Computed values

NiMn3Cl8 in #21 by HSE => calculated minimum vertical gap between the valence and conduction bands 3.85 eV
Tl3PaPu3S8 in #166 by r2SCAN+rVV10 => average partial charge on thallium by Bader partitioning 0.61 e, average partial charge on protactinium by Bader partitioning 2.24 e, average partial charge on plutonium by Bader partitioning 1.80 e, average partial charge on sulfur by Bader partitioning -1.18 e